DFT results

barium strontium calcium telluride Ba2SrCaTe4 [I4/mmm]; PBEsol; longitudinal speed of sound in a polycrystal 3.495 km/s; transverse speed of sound in a polycrystal 1.989 km/s; elastic Debye temperature 195.6 K
Nb2AuC [R-3m], +1% biaxial strain in the (10-10) plane; HSE06; volume 15 Å³/atom
calcium gallium arsenide Ca3Ga2As4 [C2/c]; MACE-MPA-0 (machine-learned potential); formation energy -0.9 eV/atom
sodium lithium beryllium arsenide NaLiBe2As2 [P-3m1]; MACE-MPA-0 (machine-learned potential); volume 17 Å³/atom